DFT results

- BaIrAlO6(11-20) (P312), film thickness 5.1 Å: HSEsol (remark: doubtful: it includes the strain energy of another functional's geometry) surface energy γ 0.6 J m⁻²
- ordered ZnS0.25Se0.75(11-20) (P3m1), film thickness 9.8 Å: HSE06 calculated Eg^dir 3.099 eV